Computed values

crystal & system & functional & remark & migration barrier into a neighboring Cu vacancy [eV] \\
\hline
Zn on Cu's site in amorphous Cu50Zr50 & mean over sites & r²SCAN & not checked against measurements; a learned potential made the glass; some hops end in hardly any well; only 1 site gave a value; sites were chosen for an easy hop of the host's atom & 0.29 \\